{"compound": "Hf3ZrO8", "space_group": "P-4m2", "system": "-1% biaxial strain in the (100) plane", "method": "HSE06@PBE", "calculated band-gap energy [eV]": 6.38}